At the r²SCAN level, MnCoAs2 (Pnnm) shows a main component V_zz of the EFG tensor at Mn of -3.61 ×10²¹ V/m², an EFG asymmetry (Mn) of 0.17, an unsigned quadrupole coupling constant (QCC) of Mn of 28.8 MHz, a highest Mn NQR frequency of 8.59 MHz, a main component V_zz of the EFG tensor at Co of 2.31 ×10²¹ V/m² and an EFG asymmetry (Co) of 0.41.
At the r2SCAN+rVV10 level, Sr2AgBi (P4/mmm) shows a main component V_zz of the EFG tensor at Sr of 2.78 ×10²¹ V/m², an EFG asymmetry (Sr) of 0.60, an unsigned quadrupole coupling constant (QCC) of Sr of 20.5 MHz, a highest Sr NQR frequency of 3.32 MHz, a main component V_zz of the EFG tensor at Ag of -3.72 ×10²¹ V/m² and an EFG asymmetry (Ag) of 0.00.
According to r²SCAN, PtSnSi (R-3m) has a main component V_zz of the EFG tensor at Sn of -0.25 ×10²¹ V/m², an EFG asymmetry (Sn) of 0.00, a main component V_zz of the EFG tensor at Si of 0.26 ×10²¹ V/m² and an EFG asymmetry (Si) of 0.00.
At the r²SCAN level, InTa6Cl18 (R-3) shows a main component V_zz of the EFG tensor at In of -0.45 ×10²¹ V/m², an EFG asymmetry (In) of 0.00, an unsigned quadrupole coupling constant (QCC) of In of 8.33 MHz, a highest In NQR frequency of 1.39 MHz, a main component V_zz of the EFG tensor at Ta of -13.0 ×10²¹ V/m² and an EFG asymmetry (Ta) of 0.05.
According to r²SCAN, Fr2KGdF6 (P-1) has a main component V_zz of the EFG tensor at Fr of -1.69 ×10²¹ V/m², an EFG asymmetry (Fr) of 0.02, a main component V_zz of the EFG tensor at K of 0.041 ×10²¹ V/m², an EFG asymmetry (K) of 0.23, an unsigned quadrupole coupling constant (QCC) of K of 0.060 MHz and a highest K NQR frequency of 0.030 MHz.
At the r²SCAN level, CaLa3Ga4 (P4/mmm) shows a main component V_zz of the EFG tensor at Ca of 0.24 ×10²¹ V/m², an EFG asymmetry (Ca) of 0.00, an unsigned quadrupole coupling constant (QCC) of Ca of 0.236 MHz, a highest Ca NQR frequency of 0.051 MHz, a main component V_zz of the EFG tensor at Ga of 1.24 ×10²¹ V/m² and an EFG asymmetry (Ga) of 0.40.
According to r²SCAN, CrNiB3 (Cmcm) has a main component V_zz of the EFG tensor at Cr of 1.68 ×10²¹ V/m², an EFG asymmetry (Cr) of 0.77, an unsigned quadrupole coupling constant (QCC) of Cr of 6.08 MHz, a highest Cr NQR frequency of 3.33 MHz, a main component V_zz of the EFG tensor at Ni of 3.48 ×10²¹ V/m² and an EFG asymmetry (Ni) of 0.51.
At the r²SCAN level, V7Sn (I4/mmm) shows a main component V_zz of the EFG tensor at Sn of 3.28 ×10²¹ V/m² and an EFG asymmetry (Sn) of 0.14.